Simulation summary

| crystal | case | method | remark | energy of the molecule beside the bond before it reacts (relative to the free gas and the empty glass) [eV] |
|---|---|---|---|---|
| non-crystalline Na₂Si₂O₅ | reaction Na-O + H2 → Na-H + H-O of one molecule with one Na-O bond, at a representative 2.23 Å Na–O bond, with the attacked Na coordinated by 5 O, and the leaving O by 1 Si and 3 Na at 97°, 97° and 134° to that bond | r²SCAN on r²SCAN+rVV10 geometries | not checked against measurements; a learned potential made the glass; the search is unsure in glasses with a metal | -0.07 |
| a-Si:H (10% H, H₁₂Si₁₀₈ cell) | reaction Si-H + H2S → Si-SH + H2 of one molecule with one Si-H bond, at a representative 1.5 Å bond whose attacked Si binds 1 H and 3 Si and whose leaving H binds 1 Si | PBE0-D3(BJ) on r²SCAN+rVV10 geometries | not checked against measurements; a learned potential made the glass; other bonds change too; some cells of the glass have a lower form | -0.59 |
| borophosphosilicate glass with three B and two P to 14 Si (modelled as Si28B6P4O75) | reaction P-O + H2S → P-SH + H-O of one molecule with one P-O bond, at one 1.58 Å bond picked for a low transition state, with the attacked P bonded to 4 O, and the leaving O to 1 P and 1 Si at an angle of 131° to the bond | r²SCAN+rVV10 | not checked against measurements; the glass is a bond-switching model | -0.50 |
| non-crystalline MgSiO₃ | reaction Si-O + HBr → Si-Br + H-O of one molecule with one Si-O bond, for cleavage of an individual 1.64 Å Si–O bond chosen for a low-lying transition state, target Si bearing 4 O, departing O shared by 1 Si and 2 Mg at 116° and 134° to that bond | r²SCAN+rVV10 | not checked against measurements; a learned potential made the glass; other bonds change too; the search is unsure in glasses with a metal | 1.02 |
| non-crystalline Nb₂O₅ | reaction Nb-O + H2 → Nb-H + H-O of one molecule with one Nb-O bond, for one representative 1.89 Å Nb–O bond, attacked Nb coordinated by 7 O, leaving O by 2 Nb, Nb–O–Nb angle 139° | r²SCAN on r²SCAN+rVV10 geometries | not checked against measurements; a learned potential made the glass; the search is unsure in glasses with a metal | 0.16 |
| non-crystalline Zr₂Al₂O₇ | reaction Zr-O + HBr → Zr-Br + H-O of one molecule with one Zr-O bond, at a representative 2.19 Å Zr–O bond, with the attacked Zr coordinated by 7 O, and the leaving O by 1 Al and 3 Zr at 101°, 105° and 114° to that bond | PBE0-D3(BJ) on r²SCAN+rVV10 geometries | not checked against measurements; a learned potential made the glass; other bonds change too; the search is unsure in glasses with a metal | 3.54 |
| non-crystalline As₂Se₃ | reaction As-Se + NH3 → As-NH2 + H-Se of one molecule with one As-Se bond, one site selected for a low-lying transition state and product, d(As–Se) = 2.43 Å, ∠As–Se–As = 91°, attacked As with 3 Se neighbors, leaving Se with 2 As | rev-vdW-DF2 on r²SCAN+rVV10 geometries | not checked against measurements; a learned potential made the glass | -0.24 |
| non-crystalline GeSe | reaction Ge-Ge + HF → Ge-F + H-Ge of one molecule with one Ge-Ge bond, one 2.62 Å target bond screened for a low TS, attacked Ge coordinated by 2 Se and 2 Ge, leaving Ge coordinated by 1 Se and 2 Ge at 81° and 101° to the bond | rev-vdW-DF2 on r²SCAN+rVV10 geometries | not checked against measurements; a learned potential made the glass | 0.29 |
| H-containing amorphous SiOCN (11 at.% H, simulated as Si₄₀O₄₀N₁₈C₁₀H₁₄) | reaction Si-N + H2S → Si-SH + H-N of one molecule with one Si-N bond, for a single 1.72 Å bond selected for its low transition-state energy, attacked Si coordinated by 1 O and 3 N, leaving N by 1 H and 2 Si at 116° and 116° to that bond | r²SCAN+rVV10 | not checked against measurements; the glass is a bond-switching model | -0.54 |
| x = 1.5 composition of a-SiOₓ modeled by Si₄₄O₆₆ | reaction Si-Si + H2 → Si-H + H-Si of one molecule with one Si-Si bond, a 2.36-Å bond chosen so that both the transition state and the product are low in energy, with 2 O and 2 Si on the attacked Si and 2 O and 2 Si on the leaving Si at 100°, 101° and 108° to the bond | r²SCAN+rVV10 | not checked against measurements; the glass is a bond-switching model | 0.33 |
| amorphous SiO2 of ordinary density, built by bond switching | reaction Si-O + HCl → Si-Cl + H-O of one molecule with one Si-O bond, at one 1.64 Å bond picked for a low transition state, with the attacked Si bonded to 4 O, and the leaving O to 2 Si at an angle of 113° to the bond | r²SCAN+rVV10 | not checked against measurements; the glass is a bond-switching model | -0.33 |
| amorphous GeS2 | reaction Ge-S + NH3 → Ge-NH2 + H-S of one molecule with one Ge-S bond, at one 2.21 Å bond picked as typical, with the attacked Ge bonded to 4 S, and the leaving S to 2 Ge at an angle of 99° to the bond | r²SCAN on r²SCAN+rVV10 geometries | not checked against measurements; a learned potential made the glass | -0.47 |
| non-crystalline TiSi₂O₆ | reaction Si-O + H2O → Si-OH + H-O of one molecule with one Si-O bond, for one representative 1.61 Å Si–O bond, attacked Si coordinated by 4 O, leaving O by 2 Si, Si–O–Si angle 134° | r²SCAN+rVV10 | not checked against measurements; a learned potential made the glass; other bonds change too; the search is unsure in glasses with a metal; counted from a lower form of the glass | -0.90 |
| Si-rich a-SiN:H with 13 at.% H (Si₅₂N₅₆H₁₆ model) | reaction Si-H + NH3 → Si-NH2 + H2 of one molecule with one Si-H bond, one site selected for low TS energy, d(Si–H) = 1.48 Å, attacked Si with 1 H and 3 N neighbors, leaving H with 1 Si | r²SCAN+rVV10 | not checked against measurements; the glass is a bond-switching model; other bonds change too | -0.59 |
| non-crystalline ZrSiO₄ | reaction Zr-O + NH3 → Zr-NH2 + H-O of one molecule with one Zr-O bond, for one 2.19 Å bond chosen as representative, with 7 O around the Zr under attack and 1 Si plus 2 Zr around the leaving O, at 102° and 105° to the bond | r²SCAN+rVV10 | not checked against measurements; a learned potential made the glass; other bonds change too; the search is unsure in glasses with a metal; includes a lasting rearrangement of the glass | 0.23 |
| non-crystalline Hf₂Si₂O₅N₂ | reaction Hf-O + HBr → Hf-Br + H-O of one molecule with one Hf-O bond, at one 2.02 Å bond picked for a low transition state, with the attacked Hf bonded to 3 O and 2 N, and the leaving O to 1 Si and 1 Hf at an angle of 104° to the bond | r²SCAN+rVV10 | not checked against measurements; a learned potential made the glass; the search is unsure in glasses with a metal | 0.41 |
| amorphous silicon oxyfluoride (SiOF) whose F atomic fraction is 7% (represented by Si₃₆F₈O₆₈) | reaction Si-O + HBr → Si-Br + H-O of one molecule with one Si-O bond, for one representative 1.62 Å Si–O bond, attacked Si coordinated by 4 O, leaving O by 2 Si, Si–O–Si angle 142° | r²SCAN+rVV10 | not checked against measurements; the glass is a bond-switching model | -0.45 |
| porous organosilicate glass (SiCOH) with two methyl groups to three Si (modelled as Si27C18O45H54) | reaction Si-O + H2S → Si-SH + H-O of one molecule with one Si-O bond, at one 1.61 Å bond picked as typical, with the attacked Si bonded to 4 O, and the leaving O to 2 Si at an angle of 149° to the bond | r²SCAN+rVV10 | not checked against measurements; the glass is a bond-switching model | -0.41 |
| amorphous SrTiO3 | reaction Ti-O + NH3 → Ti-NH2 + H-O of one molecule with one Ti-O bond, at one 1.83 Å bond picked as typical, with the attacked Ti bonded to 5 O, and the leaving O to 2 Ti and 2 Sr at angles of 90°, 94° and 129° to the bond | rev-vdW-DF2 on r²SCAN+rVV10 geometries | not checked against measurements; a learned potential made the glass; other bonds change too; the search is unsure in glasses with a metal | 0.84 |
| amorphous SiO₂ network averaging 1/6 OH group per Si atom (model stoichiometry Si₃₆O₇₅H₆) | reaction Si-O + HBr → Si-Br + H-O of one molecule with one Si-O bond, for one representative 1.61 Å Si–O bond, attacked Si coordinated by 4 O, leaving O by 2 Si, Si–O–Si angle 170° | PBE0-D3(BJ) on r²SCAN+rVV10 geometries | not checked against measurements; the glass is a bond-switching model | -0.23 |
| non-crystalline ZrO₂ | reaction Zr-O + CH3OH → Zr-OCH3 + H-O of one molecule with one Zr-O bond, d(Zr–O) = 2.18 Å, bond selected for a low-lying product, attacked Zr 6-fold coordinated by O, leaving O 4-fold coordinated by Zr, angles 100°, 103°, 106° to the bond | rev-vdW-DF2 on r²SCAN+rVV10 geometries | not checked against measurements; a learned potential made the glass; other bonds change too; the search is unsure in glasses with a metal | 0.49 |
| non-crystalline GeSe₂ | reaction Ge-Se + HF → Ge-F + H-Se of one molecule with one Ge-Se bond, for one representative 2.37 Å Ge–Se bond, attacked Ge coordinated by 4 Se, leaving Se by 2 Ge, Ge–Se–Ge angle 98° | r²SCAN+rVV10 | not checked against measurements; a learned potential made the glass | -0.45 |
| Si₃₀C₁₀O₅₅H₃₀ model of organosilicate glass (SiCOH) with a methyl-to-silicon ratio of 1:3 | reaction Si-O + HBr → Si-Br + H-O of one molecule with one Si-O bond, one site selected for low final-state energy, d(Si–O) = 1.63 Å, ∠Si–O–Si = 151°, attacked Si with 3 O and 1 C neighbors, leaving O with 2 Si | PBE0-D3(BJ) on r²SCAN+rVV10 geometries | not checked against measurements; the glass is a bond-switching model | 0.07 |
| non-crystalline LaAlO₃ | reaction Al-O + NH3 → Al-NH2 + H-O of one molecule with one Al-O bond, at one 1.78 Å bond picked for a low transition state and for a low product, with the attacked Al bonded to 4 O, and the leaving O to 3 Al and 1 La at angles of 91°, 92° and 175° to the bond | r²SCAN+rVV10 | not checked against measurements; a learned potential made the glass; the search is unsure in glasses with a metal | -0.92 |
| non-crystalline Zn₂SiO₄ | reaction Zn-O + H2 → Zn-H + H-O of one molecule with one Zn-O bond, at one 2.01 Å Zn–O bond chosen for a low-energy product, with the attacked Zn bonded to 5 O and the leaving O bonded to 1 Si and 2 Zn at 95° and 140° to the bond | r²SCAN+rVV10 | not checked against measurements; a learned potential made the glass; the search is unsure in glasses with a metal | -0.13 |
| amorphous C₉₆H₅₄ (a-C:H, [H] = 36 at.%) | reaction C=C + HBr → C(Br)-CH of one molecule with one C=C bond, for one 1.32 Å C=C bond taken as typical, the attacked C having 3 C neighbours and the other double-bonded C having 3 C neighbours at 116°, 126° to the bond axis | r²SCAN on r²SCAN+rVV10 geometries | not checked against measurements; the glass is a bond-switching model | -0.04 |
| amorphous phosphosilicate with a 1:8 phosphorus-to-silicon atom ratio (represented by Si₃₂P₄O₇₄) | reaction P-O + H2S → P-SH + H-O of one molecule with one P-O bond, for one representative 1.58 Å P–O bond, attacked P coordinated by 4 O, leaving O by 2 P, P–O–P angle 132° | PBE0-D3(BJ) on r²SCAN+rVV10 geometries | not checked against measurements; the glass is a bond-switching model | 0.28 |